Formula  Space group  Case  Theory  Remark  Result
TiPdSi₂ (010)  Pmc2₁  slab thickness = 9.5 Å  GGA-PBEsol  -  work function 4.71 eV
CaPd₂Ge₂ (100)  I4/mmm  slab thickness = 8.7 Å  DFT-LDA  doubtful: it includes the strain energy of another functional's geometry  surface energy γ 1.20 J/m²
LiPN₂ (110)  I-42d  slab thickness = 6.4 Å  GGA-PBE  -  VBM depth below vacuum 5.95 eV
GaAlO3  R3m  sheet, 1 layer  MS2  doubtful  VBM depth below vacuum 8.56 eV
ordered Hf₀.₈Zr₀.₂N  Cm  v(Hf)[0] defect (site 3 of 4), 30-atom supercell  GGA-PBEsol  -  D(E) averaged from about 0.4 eV below to about 0.4 eV above EF 0.303 states/eV per atom
Fe₃Sn  Fm-3m  v(Sn)[0] defect, 32-atom supercell  GGA-PBEsol  -  average outward displacement of the defect's nearest neighbors -0.494 Å; maximum host-atom displacement 0.880 Å
Ga2NAs  R3m  (11-20) surface, 3.6 Å film  GGA-PBE  doubtful: it includes the strain energy of another functional's geometry  surface energy γ 0.11 J/m²
ordered CdS₀.₄Se₀.₂Te₀.₄ (11-20)  R3m  slab thickness = 4.3 Å  GGA-PBEsol  -  VBM depth below vacuum 5.63 eV